| crystal | case | theory | remark | result |
|---|---|---|---|---|
| CH$_3$CH$_2$I* → CH$_2$CH$_2$I* + H* on Ru(0001) at a precoverage of 1.3 COD per nm² | 1.59 nm² cell, cod: 1,5-cyclooctadiene | harmonic transition-state theory on RPBE//rev-vdW-DF2 | the saddle is mainly another motion than the bond's breaking; may be too fast, as any rise to the separated fragments isn't counted; a reactant or product has no intact minimum; further bonds break past the saddle | decadic logarithm of the forward rate coefficient in s⁻¹ at 200 °C 12.1; decadic logarithm of the forward rate coefficient in s⁻¹ at 300 °C 12.3; decadic logarithm of the forward rate coefficient in s⁻¹ at 400 °C 12.4 |
| reaction Cu(vtms)* → Cu* + vtms* on Cu(111) | vtms: vinyltrimethylsilane, SiC5H12 | harmonic transition-state theory on r2SCAN+rVV10//rev-vdW-DF2 | the same calculation in rev-vdW-DF2 missed its lab check on barriers; DFT didn't follow the whole path | decadic logarithm of the forward rate coefficient in s⁻¹ at 200 °C 4.2; decadic logarithm of the forward rate coefficient in s⁻¹ at 300 °C 5.7; decadic logarithm of the forward rate coefficient in s⁻¹ at 400 °C 6.8; lg(k$_{rev}$/s⁻¹) at 300 °C, site-normalised, unit coverages 12.1 |
| the reaction Ni(Me-amd)2* + H* → Ni(Me-amd)* + HMe-amd* on Ni(111) | HMe-amd: N,N'-dimethylacetamidine, Me-amd: N,N'-dimethylacetamidinate | harmonic transition-state theory on r2SCAN+rVV10//rev-vdW-DF2 | the same calculation in rev-vdW-DF2 missed its lab check on barriers; its magnetic state may differ from rev-vdW-DF2's; the saddle is only one stage's, and another may be higher; DFT didn't follow the whole path | log10(k$_f$/s⁻¹) at 200 °C, per site at unit coverages -1.0; log10(k$_f$/s⁻¹) at 300 °C, per site at unit coverages 2.0; log10(k$_f$/s⁻¹) at 400 °C, per site at unit coverages 4.0; lg(k$_{rev}$/s⁻¹) at 300 °C, site-normalised, unit coverages 5.6 |
| the reaction RuO(OH)* → RuO2* + H* on Al/Ru-terminated RuAl(110) | - | harmonic transition-state theory on r2SCAN+rVV10//rev-vdW-DF2 | the same calculation in rev-vdW-DF2 missed its lab check on barriers; the slab's lower magnetic state isn't used | decadic logarithm of the forward rate coefficient in s⁻¹ at 200 °C 4.6; decadic logarithm of the forward rate coefficient in s⁻¹ at 300 °C 6.1; decadic logarithm of the forward rate coefficient in s⁻¹ at 400 °C 7.2; lg(k$_{rev}$/s⁻¹) at 300 °C, site-normalised, unit coverages 2.5 |